{"compound": "InBPSb", "space_group": "P3m1, No. 156", "method": "DFT-LDA", "cell volume per atom [Å³ per atom]": 21.0}
{"compound": "HfZrGeSiS2", "space_group": "Pmm2, No. 25", "system": "1/1 SL", "method": "GGA-PBEsol", "cell volume per atom [Å³ per atom]": 16.7}
{"compound": "Zn2TeS", "space_group": "Cm, No. 8", "method": "r²SCAN", "cell volume per atom [Å³ per atom]": 23.9}
{"compound": "HfZrPd2Sn2", "space_group": "P-4m2, No. 115", "system": "2/2 SL", "method": "GGA-PBEsol", "mass per unit volume [g/cc]": 9.592, "average nearest-neighbor distance [Å]": 2.721, "a-axis lattice constant [Å]": 4.450, "unit cell dimension c [Å]": 12.59, "average distance from Zr to its 4 nearest neighbors [Å]": 2.733, "average distance from Hf to its 4 nearest neighbors [Å]": 2.718}